Simulation summary

We ran r²SCAN+rVV10//rev-vdW-DF2 on a layer of adsorbed I atoms on Si/Ti-terminated C54 TiSi$_2$(131) (lattice parameters a < b < c) (1.11 nm² cell) (remark: not checked against measurements) and found that its mean energy of formation per adsorbate from I2(g) at 0.9 per nm² is -2.20 eV, its mean energy of formation per adsorbate from I2(g) at 1.8 per nm² is -2.18 eV, its mean energy of formation per adsorbate from I2(g) at 2.7 per nm² is -2.17 eV, its mean energy of formation per adsorbate from I2(g) at 3.6 per nm² is -2.11 eV, its mean energy of formation per adsorbate from I2(g) at 4.5 per nm² is -2.08 eV and its mean energy of formation per adsorbate from I2(g) at 5.4 per nm² is -2.06 eV.